Q: What does r²SCAN give for interstitial O at the Σ5 (210)[001] symmetric tilt grain boundary in fluorite NiSi2 (most stable interstitial site, solute coverage of 1 atom per 1.30 nm²) (remark: not checked against measurements)?
A: The segregation energy from an interstitial site in bulk NiSi2 (negative if bound) is -2.06 eV.